First-principles data

Within PBEsol ΔSCF on r2SCAN+rVV10 geometries, a C atom (bonded to 3 H and N; C-N 1.44 Å; one of 2 alike) of intact adsorbed Ti(NMe2)4 on bare β-Si3N4 (0001) surface (surface coverage 0.67 nm⁻²) (remark: not checked against measurements; the surface is metastable, as it has a lower form; at best metastable, as a reacted form is lower) is found to have a carbon 1s core-level binding-energy shift relative to C bonded to 3 H and N in gaseous Ti[N(CH3)2]4, mean of 8 atoms of this kind of 1.73 eV.